Computed values

r2SCAN+SOC predicts that the (100) surface of VIr5 (space group Cmmm) (7.6 Å film) (remark: doubtful: it includes the strain energy of another functional's geometry) has a surface energy of 3.35 J m⁻². DFT-PBEsol gives Pb2SnSSe2 (space group Imm2) an atomic volume of 26.6 Å³/atom. hybrid DFT (HSE06) predicts that NaTi7Al4N4 (space group Pm) (two dopants in close proximity) (remark: doubtful: it includes the strain energy of another functional's geometry) has an E(pair) − E(isolated defects) of -0.019 eV. DFT (r2SCAN) gives Sc3P (space group Pnma) an atomic volume of 20.6 Å³/atom.